At the DD-r²SCAN + one-dimensional multiphonon theory with HSE06 coupling level, a C interstitial defect (C_i) in monoclinic ZrO2 (net spin moment: 1 μB for charge -1, 0 μB for charge -2, metastable defect configuration for charge -1) (remark: one charge is never the lowest (negative U); depends on where the coupling is taken; such values missed their lab check badly, and real capture can be far faster) shows a direct multiphonon electron capture cross-section at 300 K, charge state -1 of 5e-20 cm².

At the r2SCAN level, the P–Al complex (P_N–Al_Ga) in wurtzite GaN [P6_3mc, hexagonal] (M_tot = 1 μ_B at q = +1, M_tot = 0 μ_B at q = 0) (remark: the pair isn't bound at some charges; one charge would lose its carrier to a band; depends on the cell's size; this method missed its lab check) shows a (0/+) donor level above the valence band of -0.08 eV and a (0/+) donor level below the conduction band of 2.44 eV.

At the r²SCAN on HSE06 geometries level, interstitial Mg in diamond cubic Si [Fd-3m] (charge +1, spin 1/2, about Td symmetry, nucleus: Mg with 10 Si at 2.50 to 2.78 Å, part of the defect and with the most spin) (remark: probably depends on the cell's size; sensitive to the k-mesh; the isotropic part lacks core polarization) shows an isotropic HFCC of magnesium-25 of -84.5 MHz and an anisotropic ²⁵Mg hyperfine coupling constant b (A∥ = a + 2b) of 0.00 MHz.

According to PBEsol on r²SCAN geometries, vacancy-assisted Zn migration in Mo2C [Pbcn, orthorhombic] (replacing molybdenum, paired with a molybdenum vacancy, with a < c < b) (remark: not checked against measurements) has a vacancy–solute binding energy, positive for attraction of 0.22 eV.

According to r²SCAN+rVV10, the reaction H(g) → H(surface) on Si0.5Ge0.5(100) p(2×2) buckled-dimer surface with 13.1 H atoms nm⁻² adsorbed on the initially clean surface (simulation cell with a 1.23 nm² cross-section parallel to the surface) (remark: this method missed its lab check on metals; a rebuilt layer, which a real surface needn't reach; one random arrangement of the alloy) has a cumulative average reaction energy up to this coverage, starting from zero of -2.77 eV.

At the RPBE-D3//r²SCAN+rVV10 level, SiH(NMe2)3 adsorbed on bare MgO(100) (molecular adsorption, coverage 0.71 nm⁻²) (remark: not checked against measurements) shows an adsorption energy (negative if bound) of -1.18 eV.

At the r²SCAN with half a core hole level, an O atom (neighbours In at 2.06 Å (which has 5 O), In at 2.16 Å (5 O), In at 2.32 Å (6 O); 2.36 Å from the defect) at an O vacancy (charge +2; the missing O was bonded to 4 In; nearest metals In at 2.1 Å, In at 2.2 Å, In at 2.4 Å, In at 2.8 Å and In at 3.6 Å) in amorphous In-Zn oxide (In:Zn = 5:1) (remark: such values missed their lab check; a learned potential made the glass) shows a ΔE_onset (O K-edge XAS, relative to the same atom without the defect) of -1.14 eV and a centre-of-gravity shift of the O K-edge absorption spectrum with respect to the same atom in the defect-free cell of 0.37 eV.

At the r²SCAN+rVV10 level, one Na atom on free-standing monolayer 1H-MoS2 with one S vacancy in the upper face, at 6% biaxial tension (where it lands from below) (remark: this method missed its lab check) shows a height relative to the layer mid-plane (negative below) of -3.41 Å.

According to r2SCAN, an O atom (bonded to 3 In and 1 Ga; 3.90 Å from the defect) at interstitial H (charge -1; as a hydroxyl; nearest metals In at 2.4 Å, In at 2.5 Å, In at 2.5 Å, In at 2.6 Å and Ga at 3.0 Å) in amorphous In-Ga oxide (In:Ga = 2:1) (remark: such values missed their lab check; a learned potential made the glass; metals trap two of the electrons, and in HSE06 such forms are almost never as stable as charge +1; includes a lasting rearrangement of the glass) has a NQCC C_Q for ¹⁷O of -1.81 MHz and an asymmetry parameter η of the electric field gradient tensor of 0.87.

According to LC-ωPBE-D3(BJ)/SMD//B3LYP-D4, Si-Cl acid hydrolysis of Si(SiH3)3-Cl with H3O⁺ (halogen-etched Si cluster model, aqueous) (microsolvated by 4 extra waters, 1 mol/L etchant, associative route) (remark: this method missed its lab check; probably too high, as the hydronium must stay beside the bond) has a Gibbs energy change ΔG for forming the prereaction complex from the separated reactants at 25 °C of 29.9 kJ mol⁻¹, a Gibbs energy of the addition intermediate at 25 °C measured from the isolated reactants of 46.0 kJ mol⁻¹, a free energy of the second transition state (Si–Cl bond breaking and 2 hydrogen transfers) with respect to the isolated reactants at 25 °C of 50.9 kJ mol⁻¹ and a free energy of the product complex with respect to the isolated reactants at 25 °C of 47.6 kJ mol⁻¹.

According to RPBE, an Au self-adatom at a close-packed step on Au(100) (remark: the same calculation in r2SCAN+rVV10 missed its lab check on metal adatoms) has a ΔE_ads at the bottom of the step, from the free atom (negative for exothermic adsorption) of -2.337 eV.

At the r2SCAN level, a Ga atom (bonded to 4 O and 1 H; to 4 O without the defect; 1.62 Å from the defect) at an O vacancy holding two H (charge 0; as two H on metals; the missing O was bonded to 3 Ga; nearest metals Ga at 1.6 Å, Ga at 2.1 Å, Ga at 2.4 Å, In at 3.3 Å and Ga at 3.4 Å) in indium gallium oxide (amorphous, 1 In per 1 Ga) (remark: such values missed their lab check; a learned potential made the glass; includes a lasting rearrangement of the glass) shows a gallium-71 quadrupolar coupling C_Q of -19.1 MHz and an asymmetry parameter η of the electric field gradient tensor of 0.26.